DFT results

According to rev-vdW-DF2, AsBrCl4 (F-43m) has a V/N of 39.1 A^3/atom.
According to r²SCAN, YMg₂S₃ (C2/m) has a V/N of 18.9 A^3/atom.